DFT results

Q: What does r2SCAN give for a freestanding sheet of hafnium titanium selenide (Hf<sub>2</sub>TiSe<sub>6</sub>) (uniaxial strain of +2% parallel to the shortest primitive vector, no Poisson relaxation)?
A: The total energy per atom referenced to zero strain is 3.410 meV per atom and the in-plane uniaxial stress (+ tensile, − compressive) is 1.438 N/m.

Q: What does LDA give for Ge4OS3 in Pm (-0.8% uniaxial strain along [010])?
A: The total energy per atom referenced to zero strain is 0.320 meV per atom and the stress along the uniaxial loading direction (positive for tension) is -0.712 GPa.

Task: estimate the PBEsol result for barium titanium tin oxide (Ba<sub>3</sub>Ti<sub>2</sub>SnO<sub>9</sub>) in #25 (ε_[010] = +3%, uniaxial).
Answer: total energy per atom referenced to zero strain 7.884 meV per atom and stress along the uniaxial loading direction (positive for tension) 6.382 GPa

Task: estimate the PET-OMat-S (machine-learned potential) result for potassium lanthanum titanium oxide (KLaTi<sub>2</sub>O<sub>6</sub>) in #123 ((001) in-plane biaxial strain of -2.4%).
Answer: total energy per atom referenced to zero strain 14.33 meV per atom and average in-plane normal stress (+ tensile, − compressive) -8.076 GPa

Task: estimate the PBE result for gallium aluminum antimonide (GaAlSb<sub>2</sub>) in #156 ((11-20) in-plane biaxial strain of -3%).
Answer: total energy per atom referenced to zero strain 17.61 meV per atom and average in-plane normal stress (+ tensile, − compressive) -3.109 GPa

Q: What does MACE-MPA-0 (machine-learned potential) give for CoGeNi<sub>3</sub>Si<sub>3</sub> in #6 ((010) in-plane biaxial strain of +2%)?
A: The total energy per atom referenced to zero strain is 3.523 meV per atom and the average in-plane normal stress (+ tensile, − compressive) is 2.298 GPa.

Task: estimate the PBEsol result for α-LiFeO2-type lithium indium oxide ((001) in-plane biaxial strain of +2.4%).
Answer: total energy per atom referenced to zero strain 7.875 meV per atom and average in-plane normal stress (+ tensile, − compressive) 4.819 GPa

Q: What does PBEsol give for KNaI2 in R-3m (-3% biaxial strain in the (0001) plane)?
A: The total energy per atom referenced to zero strain is 4.962 meV per atom and the average in-plane normal stress (+ tensile, − compressive) is -0.675 GPa.

Q: What does PET-OMat-S (machine-learned potential) give for titanium orthosilicate (TiSiO<sub>4</sub>) in #65 ((010) in-plane biaxial strain of -1.6%)?
A: The total energy per atom referenced to zero strain is 11.49 meV per atom and the average in-plane normal stress (+ tensile, − compressive) is -12.72 GPa.

Q: What does optB88-vdW give for PdPtSe<sub>3</sub>Te in #7 ((001) in-plane biaxial strain of +3%) (remark: doubtful: it relaxed to a cell whose proportions differ from the given one's by over 8%)?
A: The total energy per atom referenced to zero strain is 11.90 meV per atom and the average in-plane normal stress (+ tensile, − compressive) is 2.463 GPa.

Task: estimate the PBEsol result for gallium nitride (GaN) ([1-100], [0001] shear strain component = +1.5%).
Answer: total energy per atom referenced to zero strain 0.735 meV per atom and shear stress 1.382 GPa

Task: estimate the PBEsol result for rutile zinc fluoride in #136 (ε_[100] = -0.8%, uniaxial).
Answer: total energy per atom referenced to zero strain 0.144 meV per atom and stress along the uniaxial loading direction (positive for tension) -0.359 GPa